Computed values

At the HSE06 level, a defect pair of a substitutional La impurity at the Hf site and H at an interstitial site in hafnium zirconate (HfZrO₄) (space group Pc) (ordered alloy, lowest-energy configuration for each charge state) (remark: not checked against measurements) shows a change in formation energy at a hydrostatic volume change of -1.5% (charge 0) of 309 meV, a change in formation energy at a hydrostatic volume change of +1.5% (charge 0) of -302 meV, a change in formation energy at -2% biaxial strain in the (001) plane (charge 0) of 576 meV, a change in formation energy at +2% biaxial strain in the (001) plane (charge 0) of -528 meV, a change in formation energy at -1% strain under uniaxial stress along [100] (charge 0) of 90 meV and a change in formation energy at +1% strain under uniaxial stress along [100] (charge 0) of -85 meV. According to HSE06, Au on Hf's site in monoclinic HfO2 (space group P21/c) (in its lowest form at each charge) (remark: not checked against measurements) has a change in formation energy at a hydrostatic volume change of -1.5% (charge -1, Fermi level at the valence band top) of 88 meV, a change in formation energy at a hydrostatic volume change of +1.5% (charge -1, Fermi level at the valence band top) of -97 meV, a change in formation energy at -2% biaxial strain in the (001) plane (charge -1, Fermi level at the valence band top) of 373 meV, a change in formation energy at +2% biaxial strain in the (001) plane (charge -1, Fermi level at the valence band top) of -295 meV, a change in formation energy at -1% strain under uniaxial stress along [100] (charge -1, Fermi level at the valence band top) of 26 meV and a change in formation energy at +1% strain under uniaxial stress along [100] (charge -1, Fermi level at the valence band top) of -38 meV. According to HSE06, a defect pair of H at an interstitial site and H at an interstitial site in zinc-blende boron monoarsenide (most favourable atomic arrangement for each defect charge) (remark: not checked against measurements) has a change in formation energy at a hydrostatic volume change of -1.5% (charge 0) of 158 meV, a change in formation energy at a hydrostatic volume change of +1.5% (charge 0) of -154 meV, a change in formation energy at -2% biaxial strain in the (001) plane in the most favourable orientation (charge 0) of 317 meV, a change in formation energy at +2% biaxial strain in the (001) plane in the most favourable orientation (charge 0) of -317 meV, a change in formation energy at -1% strain under uniaxial stress along [110] in the most favourable orientation (charge 0) of 42 meV and a change in formation energy at +1% strain under uniaxial stress along [110] in the most favourable orientation (charge 0) of -115 meV. At the HSE06 level, a defect pair of a substitutional B atom and a substitutional N atom in carbon (C) (space group Fd3̄m) (most favourable atomic arrangement for each defect charge) shows a change in formation energy at a hydrostatic volume change of -1.5% (charge 0) of 46 meV, a change in formation energy at a hydrostatic volume change of +1.5% (charge 0) of -46 meV, a change in formation energy at -2% biaxial strain in the (001) plane in the most favourable orientation (charge 0) of 102 meV, a change in formation energy at +2% biaxial strain in the (001) plane in the most favourable orientation (charge 0) of -114 meV, a change in formation energy at -1% strain under uniaxial stress along [110] in the most favourable orientation (charge 0) of 24 meV and a change in formation energy at +1% strain under uniaxial stress along [110] in the most favourable orientation (charge 0) of -29 meV. At the HSE06 level, a defect pair of a substitutional C impurity at the N site and a B-site vacancy in c-boron nitride (most favourable atomic arrangement for each defect charge) (remark: not checked against measurements) shows a change in formation energy at a hydrostatic volume change of -1.5% (charge 0) of 88 meV, a change in formation energy at a hydrostatic volume change of +1.5% (charge 0) of -98 meV, a change in formation energy at -2% biaxial strain in the (001) plane in the most favourable orientation (charge 0) of 127 meV, a change in formation energy at +2% biaxial strain in the (001) plane in the most favourable orientation (charge 0) of -251 meV, a change in formation energy at -1% strain under uniaxial stress along [110] in the most favourable orientation (charge 0) of 7 meV and a change in formation energy at +1% strain under uniaxial stress along [110] in the most favourable orientation (charge 0) of -85 meV. At the HSE06 level, interstitial F next to interstitial F in diamond cubic Si (space group Fd-3m) (in its lowest form at each charge) (remark: the pair may not be bound; a charge isn't stable at this strain) shows a change in formation energy at a hydrostatic volume change of -1.5% (charge +2, Fermi level at the valence band top) of 243 meV, a change in formation energy at -2% biaxial strain in the (001) plane in the most favourable orientation (charge +2, Fermi level at the valence band top) of 579 meV, a change in formation energy at +2% biaxial strain in the (001) plane in the most favourable orientation (charge +2, Fermi level at the valence band top) of -69 meV, a change in formation energy at -1% strain under uniaxial stress along [110] in the most favourable orientation (charge +2, Fermi level at the valence band top) of 164 meV and a change in formation energy at +1% strain under uniaxial stress along [110] in the most favourable orientation (charge +2, Fermi level at the valence band top) of -92 meV. According to HSE06, a defect pair of a substitutional F impurity at the O site and an O-site vacancy in alpha-aluminum(III) oxide (most favourable atomic arrangement for each defect charge) (remark: not checked against measurements) has a change in formation energy at a hydrostatic volume change of -1.5% (charge -1, Fermi level at the valence band top) of 206 meV, a change in formation energy at a hydrostatic volume change of +1.5% (charge -1, Fermi level at the valence band top) of -217 meV, a change in formation energy at -2% biaxial strain in the (001) plane (charge -1, Fermi level at the valence band top) of -2 meV, a change in formation energy at +2% biaxial strain in the (001) plane (charge -1, Fermi level at the valence band top) of -455 meV, a change in formation energy at -1% strain under uniaxial stress along [100] in the most favourable orientation (charge -1, Fermi level at the valence band top) of -41 meV and a change in formation energy at +1% strain under uniaxial stress along [100] in the most favourable orientation (charge -1, Fermi level at the valence band top) of -126 meV. At the HSE06 level, La on Zr's site in ZrSiO4 (space group I41/amd) (in its lowest form at each charge) (remark: the supercell may bias an open shell's anisotropy; not checked against measurements) shows a change in formation energy at a hydrostatic volume change of -1.5% (charge +1, Fermi level at the valence band top) of 394 meV, a change in formation energy at a hydrostatic volume change of +1.5% (charge +1, Fermi level at the valence band top) of -388 meV, a change in formation energy at -2% biaxial strain in the (001) plane (charge +1, Fermi level at the valence band top) of 648 meV, a change in formation energy at +2% biaxial strain in the (001) plane (charge +1, Fermi level at the valence band top) of -555 meV, a change in formation energy at -1% strain under uniaxial stress along [100] in the most favourable orientation (charge +1, Fermi level at the valence band top) of 143 meV and a change in formation energy at +1% strain under uniaxial stress along [100] in the most favourable orientation (charge +1, Fermi level at the valence band top) of -150 meV. According to PBEsol, Ta on Ru's site in B2 RuAl (space group Pm-3m) (remark: not checked against measurements) has a change in formation energy at a hydrostatic volume change of -1.5% of 143 meV, a change in formation energy at a hydrostatic volume change of +1.5% of -140 meV, a change in formation energy at -2% biaxial strain in the (001) plane of 189 meV, a change in formation energy at +2% biaxial strain in the (001) plane of -202 meV, a change in formation energy at -1% strain under uniaxial stress along [100] of 32 meV and a change in formation energy at +1% strain under uniaxial stress along [100] of -35 meV. At the HSE06 level, Rh on Ga's site in InGaZnO4 (space group P2/m) (with its cations ordered, in its lowest form at each charge) (remark: the supercell may bias an open shell's anisotropy; not checked against measurements) shows a change in formation energy at a hydrostatic volume change of -1.5% (charge 0) of 73 meV, a change in formation energy at a hydrostatic volume change of +1.5% (charge 0) of -70 meV, a change in formation energy at -2% biaxial strain in the (001) plane (charge 0) of 197 meV, a change in formation energy at +2% biaxial strain in the (001) plane (charge 0) of -143 meV, a change in formation energy at -1% strain under uniaxial stress along [100] (charge 0) of 21 meV and a change in formation energy at +1% strain under uniaxial stress along [100] (charge 0) of -22 meV. According to HSE06, Hf on Ge's site in rutile GeO2 (space group P42/mnm) (in its lowest form at each charge) (remark: not checked against measurements) has a change in formation energy at a hydrostatic volume change of -1.5% (charge 0) of 241 meV, a change in formation energy at a hydrostatic volume change of +1.5% (charge 0) of -227 meV, a change in formation energy at -2% biaxial strain in the (001) plane (charge 0) of 360 meV, a change in formation energy at +2% biaxial strain in the (001) plane (charge 0) of -260 meV, a change in formation energy at -1% strain under uniaxial stress along [100] (charge 0) of 42 meV and a change in formation energy at +1% strain under uniaxial stress along [100] (charge 0) of -43 meV. According to HSE06, a defect pair of a substitutional F impurity at the O site and a substitutional F impurity at the O site in α-quartz silicon(IV) oxide (most favourable atomic arrangement for each defect charge) (remark: the pair may not be bound; not checked against measurements) has a change in formation energy at a hydrostatic volume change of -1.5% (charge +2, Fermi level at the valence band top) of -43 meV, a change in formation energy at a hydrostatic volume change of +1.5% (charge +2, Fermi level at the valence band top) of 55 meV, a change in formation energy at -2% biaxial strain in the (001) plane (charge +2, Fermi level at the valence band top) of -121 meV, a change in formation energy at +2% biaxial strain in the (001) plane (charge +2, Fermi level at the valence band top) of 168 meV, a change in formation energy at -1% strain under uniaxial stress along [100] in the most favourable orientation (charge +2, Fermi level at the valence band top) of -71 meV and a change in formation energy at +1% strain under uniaxial stress along [100] in the most favourable orientation (charge +2, Fermi level at the valence band top) of 21 meV.